- FeSi-type OsSi [P2₁3]: AFQMC on the volume (against r2SCAN) correction by AFQMC to the volume 0.4 %